Simulation summary

[r2SCAN] Al₃Ir₈Li₃Sn₅Ta₈ (space group R3m): density = 13.00 g/cm³, energy above competing phases = 13 meV/atom, cohesive energy = 6.31 eV/atom
[r2SCAN+D4] GeTaF9 (space group R-3): density = 4.92 g/cm³, energy above competing phases = 44 meV/atom
[r2SCAN] CPtRe₂ (space group R3̄m): density = 19.23 g/cm³, energy above competing phases = 132 meV/atom, cohesive energy = 7.15 eV/atom, states at Fermi level = 0.57 per eV per atom
[r2SCAN] Sm2BiSbO7 (space group C2221): density = 7.79 g/cm³, energy above competing phases = 7 meV/atom